Simulation summary

Task: estimate the HSE06 result for defect complex of C_O and H near the interface of amorphous Al₂O₃ on amorphous InGaZnO₄ (6.3 Å deep in a-InGaZnO₄, measured from interface 2) (remark: one site in one model; the defect moves or rebonds away from this site; an unsure charge correction; its depth differs with its charge; the passivant doesn't stay bonded at the defect; includes a wider rearrangement of the stack; not checked against measurements).
Answer: binding energy (positive if bound) relative to interstitial H 4.7 Å into the amorphous InGaZnO₄, Fermi level at the VBM of amorphous InGaZnO₄ -0.94 eV, E_b (positive if bound) vs. interstitial H 4.7 Å into amorphous InGaZnO₄, E_F at mid-gap of amorphous InGaZnO₄ -0.94 eV and E_B, positive when bound, relative to interstitial H 4.7 Å deep in amorphous InGaZnO₄, E_F = E_CBM of amorphous InGaZnO₄ -0.94 eV